First-principles data

At the r2SCANh level, Mg2Sn2(TeO4)(SO4)5 in P1 shows a formation energy from the elements of -1.64 eV per atom. According to DFT (r2SCAN), Ir₃Rh₂ in I4/mmm has a formation energy from the elements of -0.02 eV per atom.